DFT results

With r²SCAN with the coupling to phonons, we obtain for NaSrPt2H6 (space group P4/mmm) a γ (r2SCAN) of 4.76 mJ/(mol K²).
With r²SCAN with the coupling to phonons, we obtain for CuGaAl (space group #216) a γ (r2SCAN) of 2.35 mJ/(mol K²).
Calculations on LiRh$_6$SiP$_3$ (space group #187) with r²SCAN with the coupling to phonons yield a γ (r2SCAN) of 14.42 mJ/(mol K²).
With r²SCAN with the coupling to phonons, we obtain for Nb$_2$MoSi$_2$ (space group #127) a γ (r2SCAN) of 9.36 mJ/(mol K²).
Calculations on LuYAg$_2$ (space group #225) with r²SCAN with the coupling to phonons yield a γ (r2SCAN) of 6.75 mJ/(mol K²).
Calculations on half-Heusler ZrNiBi with r²SCAN with the coupling to phonons yield a γ (r2SCAN) of 8.01 mJ/(mol K²).
With r²SCAN with the coupling to phonons, we obtain for BaIr$_2$H$_7$ (space group #65) a γ (r2SCAN) of 2.53 mJ/(mol K²).
Calculations on Li$_2$CdB$_2$ (space group #187) with r²SCAN with the coupling to phonons yield a γ (r2SCAN) of 3.12 mJ/(mol K²).